We ran r2SCAN meta-GGA on the 21 non-hydroxyl O atoms (those within 4 Å of the defect) at an O vacancy holding two H (charge +2; as one H on metal and a hydroxyl; the missing O was bonded to 2 In and 1 Zn; nearest metals In at 2.1 Å, In at 2.1 Å, Zn at 2.6 Å, Zn at 3.6 Å and Zn at 3.6 Å) in a-InGaZnO4 at a low density of 5.53 g/cm³ (remark: not checked against measurements; a learned potential made the glass; without the cell's charged background, about 0.2 eV higher per unit of positive charge) and found that its mean initial-state O 1s binding-energy shift (relative to the same atoms without the defect) is 0.26 eV.